First-principles data

Ca2MnPt4Ga3 in P-4m2
functional: r2SCAN
states at the Fermi level: 0.34 per eV per atom

RhPd2Se4 in P-1, no. 2
functional: r2SCAN
states at the Fermi level: 0.50 per eV per atom

ordered Sr0.5Ca3.5Mn3TiO10 in P1, no. 1
functional: r²SCAN+U
states at the Fermi level: 0.043 per eV per atom

Ga6CuRuBa2 in R-3m, no. 166
functional: r2SCAN
states at the Fermi level: 0.45 per eV per atom

Ta4Ni2C in Fd-3m
functional: r2SCAN
states at the Fermi level: 0.88 per eV per atom

Ga2AuCu in Imm2, no. 44
functional: r2SCAN
states at the Fermi level: 0.26 per eV per atom

Zn11PtMg in C2/m, no. 12
functional: r2SCAN
states at the Fermi level: 0.29 per eV per atom

Pd8Fe2As in C2/m, no. 12
functional: r2SCAN
states at the Fermi level: 0.53 per eV per atom

GaV3Nb2 in R-3m, no. 166
functional: r2SCAN
states at the Fermi level: 0.98 per eV per atom

GaZnPtCo in F-43m, no. 216
functional: r2SCAN
states at the Fermi level: 0.21 per eV per atom

Pb6S5 in C2/m, no. 12
functional: r²SCAN+rVV10
states at the Fermi level: 0.050 per eV per atom

InZr4C2Te in P-6m2, no. 187
functional: r2SCAN
states at the Fermi level: 0.19 per eV per atom

Al3Pt2Sr in C2/m, no. 12
functional: r2SCAN
states at the Fermi level: 0.32 per eV per atom

BiAuPd5 in P4/mmm, no. 123
functional: r2SCAN
states at the Fermi level: 0.56 per eV per atom

Zn3RhBa in C2/m, no. 12
functional: r2SCAN
states at the Fermi level: 0.51 per eV per atom

CoNb in Cmcm, no. 63
functional: r2SCAN
states at the Fermi level: 0.41 per eV per atom

Ga2Cu2MgSc in P-3m1, no. 164
functional: r2SCAN
states at the Fermi level: 0.41 per eV per atom

LaZrGa3 in Cmcm
functional: r2SCAN
states at the Fermi level: 0.47 per eV per atom

FeTa4Si in P4/mcc, no. 124
functional: r2SCAN
states at the Fermi level: 0.69 per eV per atom

PtPdNiTa in I-4m2, no. 119
functional: r2SCAN
states at the Fermi level: 0.37 per eV per atom

SrPdScSe3 in Cmcm
functional: r2SCAN
states at the Fermi level: 0.53 per eV per atom

RhFeSbO6 in P-31c, no. 163
functional: r²SCAN+U
states at the Fermi level: 0.25 per eV per atom

Pt2Sc7S2 in Imm2, no. 44
functional: r2SCAN
states at the Fermi level: 0.74 per eV per atom

Al5CuLa in P4/mmm, no. 123
functional: r2SCAN
states at the Fermi level: 0.32 per eV per atom